Calculated properties

crystal  space group  system  functional  electron effective mass m* [m_0]
anti-CdCl2-type Cs2O  -  (0001) in-plane biaxial strain of -3.6%  PBE+D3(BJ)  0.37
LiH2OCl  Cmcm  +1.5% biaxial strain in the (100) plane  PBE+D3  0.48